Calculated properties

Ru(cyclo-CCHCHCHCH)(C₂H₅)(CO)₂* → Ru(C₂H₅)(CO)₂* + cyclo-CCHCHCHCH* on Ru(10-15) by RPBE//rev-vdW-DF2 (remark: this method puts whole depositions too far uphill) -> reaction energy for separately adsorbed reactants and products -0.95 eV
reaction MoCp(CO)2(NO)* → MoCp(CO)(NO)* + CO* on Mo(110) precovered with 11.4 O per nm², simulation cell of 1.75 nm² in the surface plane by r2SCAN+rVV10//rev-vdW-DF2 (remark: this method puts whole depositions too far uphill; the layer rearranges into a higher form than its reference, and a lower one may exist; the layer has a lower arrangement that the search missed) -> reaction energy for separately adsorbed reactants and products -0.91 eV